First-principles data

Ca2CdO3 in P-3m1 was studied in r2SCAN, where its a equals 3.396 Å, its c lattice constant equals 8.173 Å, its ρ equals 4.893 g/cm^3 and its mean nearest-neighbour distance equals 2.379 Å. Within PBEsol, LaPdGeC in P4/nmm, tetragonal is found to have an intrinsic resistivity at 300 K of 46.5 μΩ cm.